Q: What does DFT-r2SCAN give for an O atom (bonded to 2 In and 1 Zn; 3.39 Å from the defect) at an O vacancy (charge 0; the missing O was bonded to 2 In and 1 Ga; nearest metals In at 1.7 Å, Ga at 1.7 Å, In at 1.8 Å, Zn at 3.4 Å and In at 3.8 Å) in low-density non-crystalline InGaZnO4 (mass density 4.75 g/cm³) (remark: such values missed their lab check; a learned potential made the glass)?
A: The ¹⁷O quadrupole coupling constant (C_Q) is 5.40 MHz and the electric-field-gradient (EFG) asymmetry η is 0.21.